Computed values

r2SCAN+rVV10 gives Rb2Ag2GeSe4 in Ibam, No. 72 a ρ_calc of 5.19 g/cc and a cohesion energy of 3.28 eV per atom.
r2SCAN+rVV10 predicts that BiCd2I7 in C2, No. 5 has an E_f of -0.56 eV per atom.
r2SCAN+U gives NaNiMoF6 in R3, No. 146 a largest local moment of 1.76 μ_B, a spontaneous magnetization of 0.00 T and a ferromagnetic stabilization energy relative to the lowest competing magnetic order of -4.5 meV per magnetic atom.
DFT (r2SCAN) gives LaAu2 in P6/mmm, No. 191 a ρ_calc of 12.14 g/cc, a cohesion energy of 4.48 eV per atom and a DOS at the Fermi level of 0.725 per eV per atom.
DFT (PBE) predicts that IrZnGa2 in P42/mnm, No. 136 has a magnetization M of 0.00 μ_B/atom.
vdW-DF-cx predicts that NaSnN in P63mc, No. 186 has a ρ_calc of 4.92 g/cc and an energy relative to competing phases of 1 meV per atom.
DFT (PBE) gives chalcopyrite silver indium disulfide a calculated Eg (direct) of 0.33 eV. When it is measured, the band gap is 1.9 eV (chalcopyrite).
DFT (r2SCAN) gives CsNaMn4P4 in P-3m1, No. 164 a largest local moment of 3.62 μ_B, a spontaneous magnetization of 0.00 T, an absolute spin polarisation at the Fermi level of 0.0 % and a ferromagnetic stabilization energy relative to the lowest competing magnetic order of -237 meV per magnetic atom.
r2SCAN+rVV10 predicts that CrVO(PO4) in C2/c, No. 15 has a magnetization M of 0.00 μ_B/atom.
the RPA on formation and cohesion (on PBEsol's orbitals) gives BaCu2S2 in I4/mmm a random-phase-approximation (RPA) formation energy of -1.13 eV per atom and a cohesive energy E_coh from ACFDT-RPA of 3.84 eV per atom.
DFT (r2SCAN) predicts that NaSrGa2Sn2 in P63/mmc, No. 194 (non-spin-polarized) has a ρ_calc of 5.07 g/cc, a cohesion energy of 2.92 eV per atom and a DOS at the Fermi level of 0.23 per eV per atom.
DFT (r2SCAN) predicts that Ba2CrOsO6 in R-3m, No. 166 has a cell volume per atom of 13.4 A^3/atom.